monoclinic (P21/c) ZrO2 with Ga on 12.5% of the cation sites and compensating vacancies on 3.12% of the O sites, clamped to the polar phase's (111) plane at +2% biaxial strain, in its own lowest orientation, one quasi-random Zr28Ga4O62 cell by r²SCAN+rVV10 → density 5.885 g/cm³, effective polar phonon frequency 328 cm-1